Simulation summary

crystal	space group	system	method	remark	result	lab value
BiBa4S2(0 0 1)	No. 63	-	r2SCAN+rVV10	-	work function φ 2.58 eV	-
alpha-P4S3	Pnma	(100) surface	r2SCAN+rVV10	-	surface energy per unit area 0.14 J/m^2	-
Zn3Ti3N(1 1 1)	No. 227	-	r2SCAN meta-GGA	-	energy of chlorine adsorption with the regularized-restored SCAN (r²SCAN) functional -2.755 eV	-
Pt2Ge5	C2/c	-	r2SCAN meta-GGA	-	mean formation energy of a set of vacancies 0.05 eV	-
Mn2FeZnN	P4/mmm	(001) surface	r2SCAN meta-GGA	-	surface energy per unit area 1.58 J/m^2	-
GaTa2C MAX phase	-	-	r2SCAN meta-GGA	-	Wulff shape elongation 1.25; flatness of the equilibrium crystal habit 1; percentage of total facet area from the dominant form in the equilibrium morphology 49.5 %; Wulff-shape surface energy Σγ_hkl A_hkl/ΣA_hkl 2.31 J/m^2; ΔEf (5 nm particle) -0.314 eV per atom; equilibrium crystal shape (ECS) sphericity Ψ 0.93	-
BiAlCdTe	No. 160	-	r2SCAN meta-GGA	-	bulk modulus 42 GPa	-
wurtzite silicon carbide(10-10)	-	-	r2SCAN+rVV10	-	electron affinity at the semilocal level 3.25 eV; ionization energy (IE) calculated with a semilocal XC functional 5.85 eV	SiC (6H, P63mc): electron affinity = 3.3 eV; SiC (phase not stated): ionisation energy = 6.5 eV (approximate value)
Zn2MnGeO6	R3	-	r2SCAN+U	-	average volume per atom 9.8 Å^3/atom	-
Sb24BAs7S48	No. 8	-	r2SCAN+D4	-	mass per unit volume 4.27 g/cm^3; formation energy ΔEcp relative to the most competing phases 29 meV atom⁻¹	-
stannite-type SnHgCu2Te4	-	-	r2SCAN meta-GGA	-	bulk modulus 49 GPa	-
RhTiAs	No. 62	-	r2SCAN meta-GGA	-	magnetization M 0.00 Bohr magnetons per atom	-
Zr3Zn3N	Fd-3m	(111) surface	the study of a molecule's splitting in DFT (r2SCAN, on a path from the gas that only a learned potential relaxed)	on the ZrZn side of (111)	dissociative adsorption barrier of gas-phase H2 (r2SCAN) 0 eV	-
TiSc2N	No. 71	-	r2SCAN meta-GGA	-	magnetization M 0.00 Bohr magnetons per atom	-
V47BiN24	No. 8	dilute Bi solute	r2SCAN meta-GGA	-	dopant solution energy 6.12 eV; dopant ΔH_sol at saturation 6.12 eV; dopant relaxation volume 12.7 Å^3; binding energy E_bind between a dopant atom and a vacancy 2.78 eV	-
AuCu3-type In3Sc(2 1 1)	-	-	r2SCAN meta-GGA	-	surface energy per unit area 0.75 J/m^2	-